DFT results

## IrRuW2 [Pmma, orthorhombic]
r²SCAN results
ε″ (interband, 0.5 eV): 42
ε″ (interband, 0.75 eV): 19
ε″ (interband, 1 eV): 13
ε″ (interband, 1.25 eV): 21
ε″ (interband, 1.5 eV): 33
ε″ (interband, 2 eV): 27

## LaMg2P2 [P-3m1, trigonal]
r²SCAN results
real dielectric function ε1(633 nm): 6.2
absorptive part ε2 of the complex permittivity for 633 nm light: 2.5